Relaxed structures from a DFT study of interstitial H near the interface of SiO2 on relaxed Si0.25Ge0.75(001)

They can include metastable forms and reference structures, such as a clean host or a free molecule. Learned potentials proposed many of the starting structures, and made any amorphous part.

A periodic cell (Ge70H5O72Si66, net moment 1 μB), relaxed in r2SCAN:
213
Lattice="11.2212 0 0 0 11.2212 0 0.0683 0.5976 30.4881" pbc="T T T"
O 10.463 5.686 0.055
O 11.116 0.328 0.366
Ge 6.592 1.196 0.433
O 3.521 11.107 0.435
Ge 1.639 7.441 0.466
O 5.353 9.319 0.469
Si 4.78 4.838 0.703
Si 6.674 6.393 0.71
Si 0.966 1.483 0.814
Si 10.062 10.385 0.837
Si 9.626 4.548 0.859
Si 5.883 8.381 1.71
Si 2.749 0.36 1.835
Ge 8.252 0.214 1.936
Ge 5.645 2.949 1.916
Ge 2.892 5.835 1.858
Ge 11.069 3.117 2.03
Ge 0.082 8.651 1.974
Ge 8.29 5.752 2.325
Ge 4.173 1.598 3.325
Ge 9.419 1.873 3.257
Ge 1.462 4.418 3.337
Ge 4.314 7.255 3.283
Ge 7.048 9.84 3.316
Ge 1.665 9.934 3.309
Ge 9.854 7.263 3.422
Ge 6.973 4.213 3.586
H 10.474 0.77 3.969
Ge 5.585 11.303 4.692
Si 2.837 3.003 4.754
Ge 0.033 5.787 4.781
Ge 5.55 5.756 4.784
Si 2.958 8.58 4.759
Si 8.487 8.62 4.818
Ge 0.308 11.109 4.939
Si 8.38 2.991 4.997
Ge 1.487 7.207 6.136
Ge 7.068 7.167 6.136
Ge 7.006 1.47 6.19
Ge 1.502 1.593 6.182
Si 4.185 4.353 6.18
Si 9.87 4.376 6.201
Si 9.88 9.918 6.22
Si 4.242 9.964 6.167
Ge 5.649 8.584 7.546
Ge 2.889 0.149 7.585
Ge 5.601 2.946 7.559
Ge 0.032 2.966 7.57
Ge 2.83 5.752 7.573
Ge 8.469 5.76 7.578
Ge 0.045 8.55 7.603
Ge 8.488 11.334 7.58
Ge 4.242 1.567 9.046
Ge 9.853 1.562 9.003
Ge 1.448 4.339 9.01
Ge 7.062 4.324 8.985
Ge 4.235 7.184 8.98
Ge 9.844 7.16 9.037
Ge 7.075 9.939 9.002
Ge 1.47 9.961 9.012
Si 2.859 2.982 10.409
Si 8.481 2.96 10.388
Ge 5.622 5.741 10.38
Ge 11.227 5.705 10.424
Si 2.871 8.572 10.401
Si 8.449 8.572 10.403
Ge 0.038 11.361 10.425
Ge 5.672 11.361 10.423
Ge 1.476 1.598 11.807
Ge 7.106 1.588 11.805
Si 9.831 4.305 11.797
Si 4.224 4.358 11.775
Ge 1.463 7.139 11.763
Ge 7.04 7.169 11.775
Si 4.256 9.948 11.764
Si 9.82 9.948 11.751
Ge 11.194 8.528 13.094
Ge 0.032 2.988 13.233
Ge 5.669 3.043 13.167
Ge 2.838 5.704 13.213
Ge 8.432 5.711 13.151
Ge 5.6 8.558 13.197
Ge 2.92 11.373 13.156
Ge 8.504 11.354 13.199
Ge 1.403 9.946 14.423
Ge 4.35 1.597 14.584
Ge 9.846 7.075 14.559
Ge 4.15 7.176 14.642
Ge 7.097 9.909 14.585
Ge 9.856 1.586 14.654
Ge 1.459 4.329 14.736
Ge 7.008 4.452 14.69
Si 8.519 8.514 15.935
Si 2.676 8.586 15.923
Si 8.439 3.014 15.994
Ge 0.098 11.332 15.964
Ge 5.767 11.356 16.001
Si 2.895 2.861 16.053
Ge 11.253 5.806 16.143
Ge 5.573 5.912 16.149
Ge 3.783 10.36 17.038
Si 2.054 0.849 17.135
Si 10.321 9.495 17.113
Si 7.223 1.544 17.339
Si 0.85 7.825 17.26
Si 4.273 4.293 17.392
Si 7.068 7.381 17.434
Ge 9.912 4.202 17.5
H 10.929 3.158 17.985
O 8.434 0.888 18.272
O 7.743 6.266 18.399
Si 5.563 2.668 18.548
O 3.301 5.078 18.509
O 6.502 8.545 18.465
H 3.986 10.005 18.507
O 9.898 9.918 18.653
O 1.876 0.797 18.796
O 1.046 7.709 18.911
O 4.379 1.614 18.992
Si 8.896 5.507 19.238
Si 9.02 11.073 19.37
Si 2.939 1.591 19.728
O 0.9 5.232 19.681
Si 2.388 4.627 19.772
O 9.955 6.626 19.769
O 2.276 3.044 19.853
O 6.255 3.181 19.921
Si 0.335 6.722 19.981
Si 6.666 9.158 19.959
O 7.717 10.38 20.045
O 9.989 0.614 20.445
O 8.175 4.843 20.539
O 5.223 9.691 20.502
Si 6.725 4.277 20.994
O 5.593 5.433 21.035
O 7.162 8.005 21.004
O 3.197 1.003 21.195
O 2.998 5.116 21.175
O 3.972 7.511 21.274
O 0.663 7.197 21.485
Si 4.236 5.977 21.71
Si 4.43 8.99 21.741
Si 10.567 11.473 21.925
O 3.142 9.832 22.209
O 10.034 9.971 22.165
O 0.955 11.442 22.178
O 6.848 3.513 22.398
Si 2.563 11.344 22.38
Si 6.948 7.981 22.614
O 5.548 8.772 22.924
O 9.92 1.269 22.994
Si 0.518 6.952 23.073
O 6.907 6.464 23.16
O 4.24 5.829 23.322
O 11.031 5.538 23.393
O 8.161 8.658 23.39
Si 9.665 9.172 23.507
O 10.789 8.06 23.747
O 3.091 0.655 23.815
O 1.957 7.028 23.786
Si 6.576 3.058 23.916
O 5.186 2.257 24.064
O 7.717 1.993 24.333
Si 9.33 1.988 24.312
O 9.807 3.507 24.283
Si 3.217 6.315 24.484
Si 10.138 5.023 24.637
Si 7.19 5.931 24.67
O 6.606 4.42 24.816
O 9.634 10.126 24.777
Si 4.076 1.401 24.867
O 8.792 5.891 24.857
O 2.776 5.027 25.338
O 3.937 7.393 25.442
O 9.848 1.287 25.679
O 3.176 2.454 25.689
O 6.53 6.996 25.71
O 4.76 11.601 25.941
O 10.98 5.099 26.008
Si 10.22 10.968 25.984
O 0.609 10.792 26.091
Si 3.207 3.895 26.397
Si 5.195 7.603 26.436
O 5.231 9.173 26.849
O 4.652 4.216 27.044
Si 4.5 10.587 27.192
O 2.893 10.421 27.328
O 9.571 10.403 27.357
Si 1.426 11.046 27.473
O 2.191 3.871 27.63
Si 10.731 5.067 27.596
O 1.353 1.402 27.769
O 5.006 6.732 27.789
O 9.224 5.579 27.926
O 10.951 3.557 28.186
Si 5.231 5.177 28.201
O 6.793 4.771 28.316
O 0.574 6.093 28.273
Si 1.195 2.873 28.393
O 4.998 11.159 28.642
O 10.357 8.198 28.749
Si 10.3 9.802 28.669
O 0.636 10.284 28.665
Si 8.064 5.443 29.043
Si 0.152 7.128 29.452
O 4.511 4.97 29.636
H 7.341 2.348 29.676
O 7.528 6.844 29.715
O 1.599 2.802 29.949
O 9.499 10.367 29.947
O 8.659 4.49 30.233
Si 5.047 11.343 30.274
H 2.721 9.058 30.436

A periodic cell (Ge70H5O72Si66, net moment 1 μB), relaxed in r2SCAN:
213
Lattice="11.2212 0 0 0 11.2212 0 0.0683 0.5976 30.4881" pbc="T T T"
O 10.593 5.559 0.091
O 11.148 0.303 0.35
Ge 1.681 7.445 0.447
O 3.573 11.111 0.437
Ge 6.668 1.178 0.469
O 5.386 9.301 0.455
Si 4.81 4.825 0.701
Si 6.701 6.379 0.715
Si 0.978 1.477 0.806
Si 10.081 10.367 0.816
Si 9.657 4.488 0.881
Si 5.901 8.37 1.708
Si 2.771 0.37 1.818
Ge 2.917 5.84 1.826
Ge 5.692 2.94 1.914
Ge 0.103 8.632 1.945
Ge 8.33 0.195 1.995
Ge 11.071 3.031 2.105
Ge 8.331 5.745 2.314
Ge 4.212 1.589 3.312
Ge 1.501 4.425 3.289
Ge 4.317 7.255 3.266
Ge 7.069 9.816 3.307
Ge 1.605 9.993 3.297
Ge 9.882 7.254 3.423
Ge 9.707 1.567 3.483
Ge 7.045 4.182 3.585
Si 2.911 3.047 4.702
Si 2.934 8.604 4.737
Ge 0.022 11.284 4.701
Ge 5.609 11.294 4.684
Ge 5.593 5.747 4.778
Ge 0.054 5.759 4.779
Si 8.489 8.605 4.817
H 0.175 2.847 5.023
Si 8.472 2.924 4.99
Ge 1.173 1.878 5.871
Ge 1.479 7.219 6.119
Ge 7.052 7.19 6.139
Si 4.212 9.992 6.144
Ge 7.007 1.49 6.184
Si 4.207 4.373 6.174
Si 9.866 4.383 6.225
Si 9.861 9.963 6.177
Ge 2.803 0.188 7.512
Ge 5.617 8.614 7.544
Ge 5.6 2.958 7.557
Ge 2.827 5.771 7.559
Ge 8.444 5.782 7.57
Ge 0.035 8.586 7.567
Ge 8.471 11.347 7.578
Ge 11.213 3.033 7.688
Ge 4.186 1.578 8.992
Ge 9.829 1.557 9.036
Ge 7.053 4.339 8.985
Ge 1.464 4.383 9.05
Ge 4.222 7.198 8.976
Ge 9.826 7.196 9.006
Ge 1.459 9.983 8.99
Ge 7.054 9.959 8.996
Si 2.86 2.995 10.417
Si 8.459 2.974 10.4
Ge 5.611 5.753 10.38
Ge 11.211 5.755 10.423
Si 2.857 8.588 10.393
Si 8.434 8.591 10.397
Ge 0.029 11.359 10.432
Ge 5.631 11.379 10.4
Ge 1.463 1.612 11.803
Ge 7.068 1.606 11.799
Si 9.818 4.331 11.788
Si 4.217 4.373 11.781
Ge 1.447 7.17 11.771
Ge 7.028 7.184 11.769
Si 4.235 9.966 11.757
Si 9.802 9.959 11.754
Ge 11.175 8.548 13.105
Ge 11.241 3.009 13.224
Ge 5.654 3.06 13.178
Ge 2.822 5.72 13.211
Ge 8.418 5.728 13.151
Ge 5.586 8.574 13.19
Ge 2.905 11.389 13.158
Ge 8.478 11.37 13.189
Ge 1.388 9.965 14.427
Ge 4.335 1.61 14.589
Ge 9.838 1.604 14.642
Ge 9.831 7.087 14.562
Ge 4.137 7.191 14.639
Ge 7.081 9.922 14.583
Ge 1.445 4.344 14.736
Ge 6.998 4.466 14.694
Si 8.505 8.529 15.935
Si 2.662 8.6 15.922
Si 8.428 3.025 15.994
Ge 0.08 11.351 15.963
Ge 5.754 11.368 16.003
Si 2.88 2.875 16.056
Ge 11.238 5.818 16.143
Ge 5.561 5.925 16.15
Ge 3.768 10.372 17.039
Si 2.038 0.862 17.136
Si 10.308 9.511 17.113
Si 7.215 1.551 17.341
Si 0.835 7.837 17.26
Si 4.265 4.302 17.393
Si 7.057 7.393 17.434
Ge 9.902 4.21 17.5
H 10.921 3.167 17.982
O 8.424 0.9 18.28
O 7.737 6.279 18.399
Si 5.554 2.672 18.547
O 3.3 5.083 18.516
O 6.49 8.556 18.463
H 3.97 10.016 18.508
O 9.889 9.932 18.654
O 1.863 0.806 18.797
O 1.033 7.714 18.909
O 4.368 1.618 18.986
Si 8.886 5.514 19.237
Si 9.011 11.083 19.377
Si 2.931 1.592 19.73
O 0.893 5.231 19.669
Si 2.381 4.629 19.775
O 9.949 6.627 19.775
O 2.272 3.046 19.862
O 6.247 3.176 19.923
Si 0.33 6.719 19.977
Si 6.656 9.164 19.959
O 7.707 10.386 20.048
O 9.977 0.62 20.457
O 8.164 4.844 20.534
O 5.213 9.695 20.504
Si 6.718 4.272 20.994
O 5.583 5.425 21.036
O 7.152 8.006 20.999
O 3.194 0.997 21.192
O 2.985 5.121 21.18
O 3.97 7.509 21.271
O 0.671 7.179 21.483
Si 4.229 5.976 21.71
Si 4.423 8.988 21.741
Si 10.563 11.465 21.932
O 3.131 9.825 22.208
O 10.048 9.952 22.151
O 0.952 11.446 22.181
O 6.852 3.506 22.397
Si 2.559 11.34 22.38
Si 6.942 7.98 22.609
O 5.542 8.77 22.923
O 9.912 1.244 23.016
Si 0.516 6.921 23.067
O 6.907 6.462 23.152
O 4.24 5.83 23.321
O 11.029 5.503 23.375
O 8.156 8.662 23.38
Si 9.669 9.151 23.49
O 10.773 8.02 23.731
O 3.095 0.644 23.814
O 1.947 7.002 23.796
Si 6.575 3.052 23.916
O 5.189 2.243 24.059
O 7.718 1.996 24.346
Si 9.331 1.962 24.339
O 9.838 3.472 24.326
Si 3.219 6.303 24.49
Si 10.144 5.003 24.633
Si 7.188 5.924 24.661
O 6.591 4.418 24.809
O 8.79 5.861 24.84
O 9.664 10.103 24.759
Si 4.084 1.384 24.867
O 2.797 5.007 25.341
O 3.937 7.383 25.447
O 9.826 1.242 25.705
O 3.187 2.434 25.696
O 6.535 6.993 25.701
O 4.773 11.584 25.937
O 10.993 5.126 25.996
Si 10.231 10.925 25.987
O 0.624 10.785 26.095
Si 3.226 3.876 26.401
Si 5.2 7.593 26.437
O 5.233 9.16 26.86
O 4.67 4.193 27.049
Si 4.517 10.584 27.202
O 9.586 10.304 27.337
O 2.91 10.429 27.352
Si 1.431 11.029 27.485
O 2.204 3.85 27.628
Si 10.749 5.076 27.584
O 1.338 1.381 27.799
O 5.023 6.712 27.785
O 9.246 5.584 27.931
O 10.959 3.56 28.159
Si 5.255 5.158 28.2
O 6.819 4.758 28.316
O 0.597 6.101 28.256
Si 1.195 2.867 28.39
O 5.038 11.164 28.642
Si 10.303 9.752 28.678
O 0.642 10.228 28.653
O 10.343 8.153 28.85
Si 8.089 5.431 29.047
Si 0.188 7.085 29.483
O 4.54 4.952 29.636
H 7.426 2.316 29.71
O 7.554 6.831 29.72
O 1.587 2.826 29.948
O 9.498 10.385 29.921
O 8.686 4.475 30.234
Si 5.099 11.339 30.278
H 2.726 9.087 30.4

A periodic cell (Ge70H5O72Si66, net moment 1 μB), relaxed in r2SCAN:
213
Lattice="11.2212 0 0 0 11.2212 0 0.0683 0.5976 30.4881" pbc="T T T"
O 10.589 5.559 0.093
O 11.177 0.33 0.368
O 3.584 11.122 0.403
Ge 6.711 1.169 0.48
Ge 1.683 7.444 0.469
O 5.391 9.308 0.455
Si 4.81 4.83 0.702
Si 6.692 6.393 0.715
Si 1.006 1.509 0.821
Si 10.112 10.392 0.829
Si 9.638 4.495 0.876
Si 5.899 8.379 1.712
Si 2.811 0.392 1.803
Ge 5.734 2.957 1.896
Ge 2.921 5.842 1.851
Ge 8.369 0.197 2.036
Ge 0.122 8.662 1.963
Ge 11.055 3.054 2.1
Ge 8.328 5.767 2.311
Ge 4.284 1.58 3.286
Ge 1.444 4.461 3.3
Ge 4.311 7.274 3.279
Ge 7.073 9.818 3.316
Ge 1.598 10.055 3.318
Ge 9.874 7.288 3.415
Ge 9.735 1.605 3.527
Ge 7.039 4.208 3.582
H 1.899 1.838 3.69
Si 2.719 2.879 4.627
Si 2.921 8.63 4.738
Ge 5.629 11.291 4.702
Ge 0.029 0.12 4.776
Ge 5.549 5.722 4.781
Ge 0.032 5.805 4.777
Si 8.474 8.597 4.826
Si 8.448 2.943 4.988
Si 4.143 4.315 6.136
Ge 7.05 7.149 6.137
Ge 1.479 7.231 6.123
Ge 7.013 1.489 6.199
Ge 1.412 1.562 6.2
Si 9.869 4.383 6.202
Si 4.238 9.97 6.155
Si 9.842 9.962 6.18
Ge 5.577 2.953 7.54
Ge 2.818 5.75 7.541
Ge 5.633 8.582 7.539
Ge 0.017 2.986 7.597
Ge 8.457 5.758 7.575
Ge 0.027 8.587 7.565
Ge 8.463 11.335 7.591
Ge 2.86 11.357 7.571
Ge 4.21 1.573 9.02
Ge 9.833 1.565 9.008
Ge 7.043 4.326 8.976
Ge 1.439 4.362 9.012
Ge 4.219 7.177 8.966
Ge 9.828 7.189 9.007
Ge 7.047 9.943 9.004
Ge 1.45 9.959 9.012
Si 2.843 2.99 10.401
Si 8.457 2.961 10.385
Ge 5.607 5.744 10.373
Ge 11.21 5.734 10.409
Si 2.854 8.565 10.392
Si 8.432 8.581 10.395
Ge 0.025 11.368 10.422
Ge 5.636 11.367 10.411
Si 9.804 9.954 11.744
Ge 1.462 1.606 11.8
Ge 7.078 1.591 11.796
Si 9.813 4.319 11.778
Si 4.211 4.361 11.769
Ge 1.446 7.147 11.764
Ge 7.026 7.173 11.767
Si 4.233 9.949 11.756
Ge 8.418 5.717 13.144
Ge 11.177 8.537 13.092
Ge 5.652 3.047 13.164
Ge 11.237 3.001 13.218
Ge 2.822 5.706 13.206
Ge 5.585 8.563 13.188
Ge 2.903 11.377 13.151
Ge 8.482 11.359 13.188
Ge 1.386 9.954 14.42
Ge 4.336 1.598 14.58
Ge 9.839 1.595 14.637
Ge 9.829 7.081 14.553
Ge 4.136 7.18 14.634
Ge 7.081 9.913 14.58
Ge 1.443 4.334 14.729
Ge 6.995 4.456 14.683
Si 8.505 8.521 15.932
Si 2.661 8.59 15.915
Si 2.88 2.864 16.047
Si 8.425 3.017 15.985
Ge 0.08 11.341 15.957
Ge 5.755 11.36 16
Ge 11.238 5.812 16.135
Ge 5.561 5.916 16.143
Ge 3.768 10.362 17.032
Si 2.038 0.852 17.129
Si 10.307 9.505 17.11
Si 7.216 1.547 17.338
Si 0.834 7.83 17.254
Si 4.264 4.292 17.383
Si 7.055 7.386 17.43
Ge 9.9 4.203 17.488
H 10.92 3.16 17.97
O 8.428 0.899 18.275
O 7.734 6.271 18.393
Si 5.551 2.665 18.544
O 3.298 5.079 18.501
O 6.489 8.549 18.462
H 3.968 10.004 18.501
O 9.89 9.93 18.651
O 1.862 0.798 18.79
O 1.032 7.706 18.903
O 4.368 1.606 18.979
Si 8.884 5.504 19.228
Si 9.011 11.082 19.373
Si 2.931 1.585 19.722
O 0.892 5.221 19.657
O 2.277 3.042 19.849
Si 2.383 4.625 19.762
O 9.947 6.617 19.766
O 6.231 3.175 19.924
Si 0.327 6.709 19.969
Si 6.654 9.164 19.955
O 7.704 10.386 20.039
O 9.973 0.617 20.458
O 8.162 4.833 20.525
O 5.211 9.697 20.498
Si 6.713 4.272 20.989
O 5.587 5.433 21.03
O 7.152 8.013 21.002
O 3.19 0.997 21.188
O 2.988 5.12 21.165
O 3.965 7.513 21.26
O 0.669 7.165 21.476
Si 4.228 5.98 21.699
Si 4.417 8.991 21.734
Si 10.557 11.468 21.935
O 3.125 9.828 22.202
O 10.047 9.953 22.156
O 0.947 11.454 22.182
O 6.847 3.513 22.395
Si 2.555 11.343 22.377
Si 6.938 7.991 22.611
O 5.533 8.774 22.919
O 9.902 1.244 23.019
Si 0.508 6.909 23.059
O 6.906 6.473 23.153
O 4.234 5.834 23.31
O 11.026 5.489 23.372
O 8.143 8.686 23.387
Si 9.666 9.149 23.493
O 10.752 8 23.716
O 3.093 0.648 23.811
O 1.937 7.001 23.791
Si 6.567 3.061 23.914
O 5.179 2.255 24.056
O 7.709 2.004 24.346
Si 9.322 1.961 24.344
O 9.838 3.468 24.344
Si 3.214 6.305 24.48
Si 10.141 5.003 24.637
Si 7.183 5.93 24.66
O 6.581 4.426 24.807
O 8.784 5.86 24.838
O 9.689 10.088 24.771
Si 4.079 1.39 24.865
O 2.799 5.008 25.332
O 3.931 7.39 25.433
O 9.811 1.235 25.707
O 3.179 2.433 25.7
O 6.529 6.999 25.701
O 4.776 11.591 25.93
O 10.988 5.144 25.998
Si 10.237 10.926 25.996
O 0.631 10.808 26.112
Si 3.217 3.879 26.399
Si 5.19 7.6 26.429
O 5.223 9.166 26.853
O 4.66 4.193 27.053
Si 4.525 10.598 27.201
O 9.593 10.309 27.349
O 2.918 10.464 27.372
Si 1.434 11.052 27.504
O 2.189 3.868 27.62
Si 10.742 5.102 27.587
O 1.325 1.401 27.827
O 5.002 6.72 27.776
O 9.236 5.611 27.929
O 10.949 3.588 28.169
Si 5.242 5.169 28.197
O 6.808 4.779 28.308
O 0.588 6.131 28.256
Si 1.184 2.894 28.401
O 5.074 11.173 28.633
Si 10.308 9.772 28.697
O 0.65 10.237 28.666
O 10.335 8.175 28.887
Si 8.075 5.454 29.04
Si 0.184 7.099 29.498
O 4.531 4.968 29.636
H 7.475 2.299 29.721
O 7.538 6.853 29.715
O 9.511 10.428 29.933
O 1.583 2.873 29.959
O 8.664 4.496 30.227
Si 5.118 11.345 30.27
H 2.744 9.07 30.419

A periodic cell (Ge70H5O72Si66, charge +1), relaxed in r2SCAN:
213
Lattice="11.2212 0 0 0 11.2212 0 0.0683 0.5976 30.4881" pbc="T T T"
H 2.672 8.498 0.029
O 10.619 5.576 0.145
O 3.684 0.178 0.241
O 0.01 0.261 0.449
Ge 6.786 1.198 0.481
Ge 1.701 7.414 0.494
O 5.276 9.407 0.529
Si 4.806 4.827 0.701
Si 6.658 6.429 0.699
Si 0.94 1.558 0.783
Si 9.63 4.524 0.888
Si 10.107 10.361 0.859
Si 2.935 0.665 1.613
Si 5.854 8.418 1.712
Ge 5.737 2.956 1.903
Ge 2.921 5.804 1.881
Ge 0.04 8.548 1.943
Ge 8.372 0.181 2.058
Ge 11.024 3.057 2.133
Ge 8.277 5.77 2.306
H 2.347 10.586 2.398
Ge 4.257 1.64 3.342
Ge 1.46 4.408 3.338
Ge 4.307 7.259 3.288
Ge 7.055 9.815 3.328
Ge 9.701 1.606 3.54
Ge 9.825 7.229 3.46
Ge 7.022 4.21 3.6
Ge 1.318 9.774 3.58
Ge 5.606 11.291 4.704
Ge 11.202 0.177 4.841
Si 2.838 3.006 4.751
Ge 5.57 5.747 4.807
Ge 0.027 5.762 4.8
Si 2.943 8.554 4.825
Si 8.465 8.606 4.846
Si 8.428 2.947 5.009
Ge 6.991 1.49 6.212
Ge 1.468 1.6 6.163
Si 4.175 4.36 6.186
Si 9.859 4.37 6.23
Ge 1.449 7.187 6.18
Ge 7.06 7.161 6.169
Si 4.234 9.979 6.184
Si 9.819 9.963 6.227
Ge 2.85 0.15 7.58
Ge 0.034 2.977 7.592
Ge 5.583 2.959 7.573
Ge 2.821 5.748 7.6
Ge 8.46 5.759 7.602
Ge 0.018 8.589 7.598
Ge 5.634 8.589 7.563
Ge 8.442 11.346 7.622
Ge 4.206 1.577 9.038
Ge 9.843 1.57 9.016
Ge 1.432 4.348 9.039
Ge 7.047 4.329 9.004
Ge 4.221 7.191 8.997
Ge 9.824 7.187 9.036
Ge 7.039 9.947 9.033
Ge 1.45 9.969 9.027
Si 2.841 2.987 10.425
Si 8.468 2.966 10.399
Ge 5.609 5.748 10.395
Ge 11.211 5.734 10.43
Si 2.853 8.578 10.411
Si 8.428 8.584 10.417
Ge 5.632 11.375 10.433
Ge 11.242 11.371 10.439
Ge 1.459 1.606 11.821
Ge 7.084 1.597 11.809
Si 9.814 4.323 11.799
Si 4.21 4.363 11.786
Ge 1.448 7.152 11.778
Ge 7.025 7.177 11.788
Si 4.231 9.957 11.777
Si 9.802 9.957 11.76
Ge 11.176 8.539 13.104
Ge 11.238 3.005 13.235
Ge 5.655 3.052 13.176
Ge 2.823 5.711 13.22
Ge 8.418 5.721 13.16
Ge 5.584 8.568 13.205
Ge 2.903 11.383 13.17
Ge 8.482 11.363 13.202
Ge 1.384 9.957 14.431
Ge 4.339 1.604 14.592
Ge 9.83 7.084 14.567
Ge 4.136 7.183 14.647
Ge 7.081 9.918 14.592
Ge 9.838 1.599 14.651
Ge 1.446 4.339 14.743
Ge 6.994 4.462 14.697
Si 8.506 8.526 15.941
Si 2.662 8.596 15.922
Si 8.426 3.024 15.996
Ge 0.079 11.346 15.965
Ge 5.755 11.365 16.01
Si 2.884 2.87 16.056
Ge 11.238 5.815 16.145
Ge 5.561 5.92 16.154
Ge 3.768 10.368 17.039
Si 2.038 0.858 17.132
Si 10.306 9.512 17.121
Si 7.215 1.553 17.346
Si 0.835 7.837 17.256
Si 4.266 4.297 17.395
Si 7.054 7.392 17.437
Ge 9.902 4.207 17.5
H 10.922 3.162 17.974
O 8.432 0.905 18.274
O 7.732 6.273 18.393
O 3.293 5.088 18.501
O 6.486 8.556 18.461
H 3.97 10.011 18.507
Si 5.552 2.666 18.556
O 9.89 9.939 18.66
O 1.858 0.802 18.79
O 1.036 7.714 18.901
O 4.364 1.61 18.983
Si 8.883 5.514 19.234
Si 9.008 11.091 19.381
Si 2.924 1.591 19.724
O 0.886 5.229 19.651
O 2.271 3.048 19.842
Si 2.375 4.631 19.761
O 9.946 6.631 19.761
O 6.246 3.164 19.932
Si 0.327 6.718 19.964
Si 6.647 9.174 19.955
O 7.696 10.396 20.037
O 9.963 0.628 20.468
O 8.164 4.842 20.529
O 5.202 9.706 20.493
Si 6.719 4.271 20.993
O 5.582 5.421 21.025
O 7.146 8.024 21.002
O 3.178 1.002 21.19
O 2.98 5.126 21.163
O 3.971 7.513 21.251
O 0.674 7.178 21.467
Si 4.226 5.98 21.691
Si 4.409 8.995 21.727
Si 10.546 11.476 21.946
O 3.11 9.824 22.19
O 10.027 9.965 22.166
O 0.935 11.453 22.189
O 6.866 3.515 22.401
Si 2.543 11.339 22.372
Si 6.924 8.001 22.611
O 5.521 8.788 22.917
O 9.9 1.257 23.034
Si 0.497 6.905 23.044
O 6.878 6.481 23.145
O 10.997 5.486 23.33
O 4.229 5.838 23.302
O 8.131 8.682 23.397
Si 9.655 9.145 23.494
O 10.742 7.995 23.706
O 3.088 0.638 23.807
O 1.917 6.976 23.795
Si 6.568 3.061 23.914
O 5.187 2.239 24.039
O 7.726 2.034 24.376
Si 9.338 1.968 24.369
O 9.891 3.462 24.41
Si 3.203 6.289 24.47
Si 10.134 5.021 24.615
Si 7.155 5.925 24.645
Si 4.089 1.374 24.847
O 6.54 4.429 24.804
O 8.755 5.839 24.81
O 9.69 10.066 24.787
O 2.81 4.977 25.313
O 3.908 7.37 25.44
O 9.824 1.216 25.721
O 3.198 2.403 25.713
O 6.513 6.987 25.703
O 4.798 11.568 25.901
O 10.983 5.266 25.967
Si 10.249 10.908 26
O 0.646 10.779 26.12
Si 3.221 3.859 26.389
Si 5.173 7.583 26.423
O 5.209 9.148 26.85
O 4.651 4.175 27.072
Si 4.552 10.597 27.181
O 9.611 10.299 27.363
O 2.947 10.518 27.415
Si 10.717 5.15 27.544
Si 1.441 11.054 27.508
O 2.17 3.86 27.594
O 1.271 1.401 27.826
O 4.988 6.712 27.782
O 9.22 5.666 27.919
O 10.893 3.607 28.055
Si 5.229 5.164 28.201
Si 1.117 2.912 28.334
O 6.798 4.784 28.335
O 0.579 6.121 28.279
O 5.17 11.164 28.596
Si 10.328 9.774 28.707
O 0.672 10.231 28.681
O 10.347 8.18 28.93
Si 8.068 5.485 29.033
Si 0.193 7.094 29.514
O 4.514 4.962 29.645
O 7.527 6.879 29.719
H 7.592 2.361 29.765
O 1.433 2.935 29.916
O 9.529 10.438 29.945
O 8.685 4.533 30.217
Si 5.204 11.412 30.209
